With TM, we obtain for the (0 1 0) facet of ScInAl2N4 [C2/m] (7.6 Å thick layer) (remark: doubtful: it includes the strain energy of another functional's geometry) a surface energy per unit area of 2.62 J/m^2.

Calculations on the (10-10) facet of Ba2Mg6Sn3 [P-62m] (15.1 Å thick layer) with SevenNet-l3i5 (machine-learned potential) yield a surface energy per unit area of 0.44 J/m^2.